We ran r2SCAN meta-GGA on a (0001) slab of hexagonal IrAl3 in P63/mmc (film thickness 3.9 Å) and found that its work function is 3.44 eV.